| formula | symmetry | system | functional | remark | result |
|---|---|---|---|---|---|
| CrB-type tungsten monoboride | - | C-for-B substitution (C_B), 1 out of 14 | DFT-LDA | - | density of states within about 0.4 eV of the Fermi level 0.397 states/eV per atom |
| Bi6CaSr | P4/mmm, tetragonal | Ba-for-Sr substitution (Ba_Sr), 1 out of 4 | r²SCAN+rVV10 | doubtful | density of states within about 0.4 eV of the Fermi level 0.525 states/eV per atom |
| Sc4As3Se | Pm-3m, cubic | P-for-Se substitution (P_Se), 1 out of 4 | r2SCAN meta-GGA | - | density of states within about 0.4 eV of the Fermi level 0.228 states/eV per atom |
| MoSn2 | I4/mcm | neutral H interstitial, 24-atom cell | HSE12 | - | density of states within about 0.4 eV of the Fermi level 0.232 states/eV per atom |
| HfOsP | P31m | - | r2SCAN meta-GGA | - | density of states within about 0.4 eV of the Fermi level 0.426 states/eV per atom |
| GaPtSc | P31m, trigonal | Hg-for-Ga substitution (Hg_Ga), 1 out of 9 | HSE06 hybrid DFT | - | density of states within about 0.4 eV of the Fermi level 0.471 states/eV per atom |
| Zn8Zr3Sc | P3m1, trigonal | Hf-for-Zr substitution (Hf_Zr) (next to 12 Zn and 4 Zr), 1 out of 9 | HSE06 hybrid DFT | - | density of states within about 0.4 eV of the Fermi level 0.702 states/eV per atom |
| Ti7C3N4 | R-3m, rhombohedral | Zr-for-Ti substitution (Zr_Ti) (site 2 of 4), 14.3% Zr-doped | r²SCAN+D3(BJ) | - | density of states within about 0.4 eV of the Fermi level 0.310 states/eV per atom |
| dihafnium silicide (Hf2Si) | I4/mcm, tetragonal | Pd-for-Si substitution (Pd_Si), 25% Pd-doped | r2SCAN meta-GGA | - | density of states within about 0.4 eV of the Fermi level 0.648 states/eV per atom |
| Al2Cu4Y | I4/mmm, tetragonal | - | DFT-LDA | - | density of states within about 0.4 eV of the Fermi level 0.365 states/eV per atom |
| AlIn2Zr | I4/mmm, tetragonal | - | DFT (PBEsol) | - | density of states within about 0.4 eV of the Fermi level 0.353 states/eV per atom |
| MoNbTi2Se8 | P1, triclinic | Sb-for-Se substitution (Sb_Se) (site 1 of 4), 1 out of 32 | rVV10 | - | density of states within about 0.4 eV of the Fermi level 0.572 states/eV per atom |
| InNaGe | F-43m, cubic | Mg-for-Na substitution (Mg_Na), 1 out of 8 | DFT-LDA | - | density of states within about 0.4 eV of the Fermi level 0.181 states/eV per atom |
| Hf4Ga2S | P-1 | - | SCAN+rVV10 | - | density of states within about 0.4 eV of the Fermi level 0.566 states/eV per atom |
| Ga25In2Hf9 | I4/mmm, tetragonal | pair in the far arrangement | DFT-LDA | - | density of states within about 0.4 eV of the Fermi level 0.276 states/eV per atom |
| Ga2TaTi3N2 | P3m1, trigonal | Cd-for-Ga substitution (Cd_Ga) (next to 6 Ga and 6 Ti), 1 out of 8 | r2SCAN meta-GGA | - | density of states within about 0.4 eV of the Fermi level 0.441 states/eV per atom |
| AlZr3C2 MAX phase | - | Bi-for-Zr substitution (Bi_Zr) (6-fold site), 1 out of 18 | r²SCAN+SOC | - | density of states within about 0.4 eV of the Fermi level 0.296 states/eV per atom |
| BaMgAg2In | I-4m2 | Cs substituting for Ba, 1 in 5 | r²SCAN+SOC | - | density of states within about 0.4 eV of the Fermi level 0.529 states/eV per atom |
| Zr3Hf3C4N2 | P-3m1, trigonal | - | r²SCAN+D3(BJ)-ATM | - | density of states within about 0.4 eV of the Fermi level 0.177 states/eV per atom |
| CoCu2Sr2O2S2 | I4/mmm, tetragonal | Ni-for-Cu substitution (Ni_Cu), 1 out of 8 | DFT (PBEsol) | - | density of states within about 0.4 eV of the Fermi level 0.488 states/eV per atom; spin polarisation near the Fermi level -63.97 %; net spin moment of the cell 9.255 μB; largest spin moment on one atom 1.774 μB |
| AgTi2 | I4/mmm, tetragonal | Cd-for-Ti substitution (Cd_Ti), 25% Cd-doped | DFT-LDA | - | density of states within about 0.4 eV of the Fermi level 1.064 states/eV per atom |
| Sc10Sb3Te3 | P-62m, hexagonal | Bi-for-Sc substitution (Bi_Sc) (next to 3 Sb, 2 Sc and 3 Te), 1 out of 20 | optB88-vdW | - | density of states within about 0.4 eV of the Fermi level 0.858 states/eV per atom |
| ZrGa2-type Al2Ti | - | Pt-for-Al substitution (Pt_Al) (site 1 of 3), 1 out of 24 | DFT-LDA | - | density of states within about 0.4 eV of the Fermi level 0.510 states/eV per atom |
| ZnNi2Hf3 | P4/mmm, tetragonal | - | r2SCAN meta-GGA | - | density of states within about 0.4 eV of the Fermi level 0.870 states/eV per atom |
| Mn6CN2 | P-31m, trigonal | Cl-for-N substitution (Cl_N), 1 out of 6 | r2SCAN meta-GGA | - | density of states within about 0.4 eV of the Fermi level 0.567 states/eV per atom; spin polarisation near the Fermi level -17.91 %; net spin moment of the cell 52.5 μB; largest spin moment on one atom 2.942 μB |
| SrCuMnSe3 | P21/m | neutral Se vacancy (next to 3 Mn), 24-atom cell | r2SCAN meta-GGA | - | density of states within about 0.4 eV of the Fermi level 0.360 states/eV per atom; spin polarisation near the Fermi level 75.82 %; net spin moment of the cell 18.1 μB; largest spin moment on one atom 4.330 μB |
| Ga8Ni4Ca | C2/m, monoclinic | Cd-for-Ga substitution (Cd_Ga) (site 3 of 4), 1 out of 16 | r²SCAN+rVV10 | - | density of states within about 0.4 eV of the Fermi level 0.355 states/eV per atom |
| Co2ScC | P6222, hexagonal | neutral Co vacancy (V_Co), 36 atoms per supercell | DFT (PBEsol) | - | density of states within about 0.4 eV of the Fermi level 0.775 states/eV per atom |
| SnIn2La | P4/mmm, tetragonal | Cd-for-In substitution (Cd_In), 1 out of 16 | v2-sregTM | - | density of states within about 0.4 eV of the Fermi level 0.508 states/eV per atom |
| Cu2PdSe4 | Imma, orthorhombic | - | HSE06 hybrid DFT | - | density of states within about 0.4 eV of the Fermi level 0.451 states/eV per atom |
| SnCuCoSc | F-43m, cubic | neutral Co vacancy (V_Co), 32 atoms per supercell | HSE06 hybrid DFT | - | density of states within about 0.4 eV of the Fermi level 0.496 states/eV per atom |
| GaAgMg2Ba | I4mm, tetragonal | neutral Ba vacancy (V_Ba), 25 atoms per supercell | DFT-LDA | - | density of states within about 0.4 eV of the Fermi level 0.641 states/eV per atom |